{"formula": "PtB", "sg": "R-3m", "xc": "r²SCAN", "formation energy [eV/atom]": -0.20}
{"formula": "Hf₄AlGe", "sg": "I422, no. 97", "xc": "r²SCAN", "volume [Å³/atom]": 19.6}